- HZO (space group Pc), lanthanum at the hafnium position, polar orthorhombic phase, Hf and Zr in alternate (001) planes, charge +2, spin 3/2, about C1 symmetry, nucleus: O with 2 Zr at 2.09 to 2.12 Å, 1 O at 2.25 Å and 1 La at 2.43 Å, 4.38 Å from the atom with the most spin: DD-PBE0 on HSE06 geometries (remark: a lower, rearranged state exists; the defect's images may have set the spin's place) ¹⁷O Fermi contact term -18.2 MHz, axial component of the ¹⁷O hyperfine tensor, (A∥ − A_iso)/2 -22.8 MHz, nuclear quadrupole coupling constant of ¹⁷O -7.03 MHz, atomic spin population (Voronoi partitioning) 0.433 electrons
- wurtzite zinc(II) oxide (space group P6_3mc), complex formed by a missing zinc atom and copper at the zinc position, charge +1, spin 2, about C1 symmetry, nucleus: O with 3 Zn at 1.90 to 1.91 Å, 3.77 Å from the atom with the most spin: r2SCAN on HSE06 geometries (remark: the ground state is unsure; sensitive to the k-mesh; in a test radical the isotropic part was over 25% off the all-electron value) ¹⁷O Fermi contact term -6.09 MHz, axial component of the ¹⁷O hyperfine tensor, (A∥ − A_iso)/2 -6.42 MHz
- α-quartz SiO2 (space group P3221), interstitial O, charge +1, spin 1/2, about C1 symmetry, nucleus: O with 2 Si at 1.58 to 1.64 Å, 3.34 Å from the atom with the most spin: DD-PBE0 on HSE06 geometries ¹⁷O Fermi contact term -1.44 MHz, axial component of the ¹⁷O hyperfine tensor, (A∥ − A_iso)/2 -2.31 MHz, nuclear quadrupole coupling constant of ¹⁷O -5.65 MHz, atomic spin population (Voronoi partitioning) 0.010 electrons
- disilicon dinitride oxide (space group Cmc2_1), missing silicon atom, charge +1, spin 1/2, about C1 symmetry, nucleus: O with 1 Si at 1.64 Å, with the most spin: hybrid DFT (HSE06) (remark: the state is in doubt) ¹⁷O Fermi contact term -36.7 MHz, axial component of the ¹⁷O hyperfine tensor, (A∥ − A_iso)/2 -120 MHz, nuclear quadrupole coupling constant of ¹⁷O -13.3 MHz, electric field gradient asymmetry parameter 0.42, atomic spin population (Voronoi partitioning) 0.796 electrons, local s-channel spin population (PAW-sphere projection) 0.010 electrons
- β-gallium(III) oxide (space group C2/m), missing oxygen atom, charge +1, spin 1/2, on the O site with 3 Ga at a mean 1.91 Å, about Cs symmetry, nucleus: O with 3 Ga at 1.83 to 1.96 Å, 3.23 Å from the atom with the most spin, mean of 2 alike: PBEsol on HSE06 geometries (remark: this charge is never the stable one) ¹⁷O Fermi contact term -15.2 MHz, axial component of the ¹⁷O hyperfine tensor, (A∥ − A_iso)/2 -1.64 MHz, nuclear quadrupole coupling constant of ¹⁷O 4.65 MHz, atomic spin population (Voronoi partitioning) 0.021 electrons
- monoclinic hafnia, iron interstitial defect, charge +1, spin 3/2, about Ci symmetry, nucleus: O with 1 Fe at 2.01 Å and 3 Hf at 2.09 to 2.18 Å, 2.01 Å from the atom with the most spin, mean of 2 alike: r2SCAN on HSE06 geometries (remark: in a test radical the isotropic part was over 25% off the all-electron value) ¹⁷O Fermi contact term -11.1 MHz, axial component of the ¹⁷O hyperfine tensor, (A∥ − A_iso)/2 -2.03 MHz
- monoclinic zirconium dioxide (space group P2_1/c), silicon at the zirconium position, charge +1, spin 1/2, about C1 symmetry, nucleus: O with 2 Zr at 2.08 to 2.12 Å and 1 O at 2.38 Å, with the most spin: PBEsol on HSE06 geometries ¹⁷O Fermi contact term -23.7 MHz, axial component of the ¹⁷O hyperfine tensor, (A∥ − A_iso)/2 -95.9 MHz, nuclear quadrupole coupling constant of ¹⁷O -10.0 MHz, atomic spin population (Voronoi partitioning) 0.649 electrons
- IGZO (space group P2/m), complex formed by lithium at the zinc position and fluorine at the oxygen position, Ga and Zn ordered in rows, charge +1, spin 1/2, on the O site with 3 In and 1 Zn at a mean 2.12 Å, about Cs symmetry, nucleus: O with 2 Ga at 1.91 to 2.09 Å and 2 Zn at 1.98 to 2.02 Å, 2.69 Å from the atom with the most spin, mean of 2 alike: PBEsol on HSE06 geometries ¹⁷O Fermi contact term -0.11 MHz, axial component of the ¹⁷O hyperfine tensor, (A∥ − A_iso)/2 -5.97 MHz, nuclear quadrupole coupling constant of ¹⁷O -2.01 MHz, atomic spin population (Voronoi partitioning) 0.034 electrons
- rutile stannic oxide (space group P4_2/mnm), gallium at the tin position, charge +1, spin 1, about C2v symmetry, nucleus: O with 2 Sn at 2.19 Å and 1 Ga at 2.21 Å, with the most spin, mean of 2 alike: hybrid DFT (HSE06) ¹⁷O Fermi contact term -25.9 MHz, axial component of the ¹⁷O hyperfine tensor, (A∥ − A_iso)/2 -66.3 MHz, nuclear quadrupole coupling constant of ¹⁷O -13.5 MHz, electric field gradient asymmetry parameter 0.21, atomic spin population (Voronoi partitioning) 0.909 electrons, local s-channel spin population (PAW-sphere projection) 0.013 electrons
- hafnon (hafnium orthosilicate), complex formed by a missing silicon atom and a missing oxygen atom, charge -1, spin 1/2, about C1 symmetry, nucleus: O with 2 Hf at 2.05 to 2.13 Å and 1 O at 2.22 Å, with the most spin: r2SCAN on HSE06 geometries (remark: this charge is never the stable one; in a test radical the isotropic part was over 25% off the all-electron value) ¹⁷O Fermi contact term -113 MHz, axial component of the ¹⁷O hyperfine tensor, (A∥ − A_iso)/2 -127 MHz
- alpha-Al2O3 (space group R-3c), F on O's site next to a vacancy of O, charge 0, spin 1/2, about C1 symmetry, nucleus: O with 4 Al at 1.85 to 1.97 Å, 3.37 Å from the atom with the most spin: hybrid DFT (HSE06) ¹⁷O Fermi contact term -28.5 MHz, axial component of the ¹⁷O hyperfine tensor, (A∥ − A_iso)/2 -2.89 MHz, nuclear quadrupole coupling constant of ¹⁷O 2.23 MHz, electric field gradient asymmetry parameter 0.54, atomic spin population (Voronoi partitioning) 0.021 electrons, local s-channel spin population (PAW-sphere projection) 0.003 electrons
- cubic indium(III) oxide, sodium at the indium position, charge -1, spin 1/2, on the In site with 6 O at a mean 2.18 Å, about C1 symmetry, nucleus: O with 3 In at 2.16 to 2.40 Å and 1 Na at 2.48 Å, with the most spin: PBEsol on HSE06 geometries (remark: this charge is never the stable one) ¹⁷O Fermi contact term -18.9 MHz, axial component of the ¹⁷O hyperfine tensor, (A∥ − A_iso)/2 -79.1 MHz, nuclear quadrupole coupling constant of ¹⁷O -7.96 MHz, atomic spin population (Voronoi partitioning) 0.544 electrons
- anatase TiO2 (space group I41/amd), N on O's site, charge 0, spin 1/2, about C2v symmetry, nucleus: O with 3 Ti at 1.92 to 2.00 Å, 2.52 Å from the atom with the most spin, mean of 2 alike: PBEsol on HSE06 geometries (remark: this charge is never the stable one) ¹⁷O Fermi contact term -0.83 MHz, axial component of the ¹⁷O hyperfine tensor, (A∥ − A_iso)/2 -3.00 MHz, nuclear quadrupole coupling constant of ¹⁷O -0.78 MHz, atomic spin population (Voronoi partitioning) 0.020 electrons
- rock salt magnesia, boron at the magnesium position, charge 0, spin 1/2, about C3v symmetry, nucleus: O with 6 Mg at 2.04 to 2.13 Å, 4.18 Å from the atom with the most spin, mean of 6 alike: PBEsol on HSE06 geometries ¹⁷O Fermi contact term -12.5 MHz, axial component of the ¹⁷O hyperfine tensor, (A∥ − A_iso)/2 -0.31 MHz, nuclear quadrupole coupling constant of ¹⁷O -0.25 MHz, atomic spin population (Voronoi partitioning) 0.004 electrons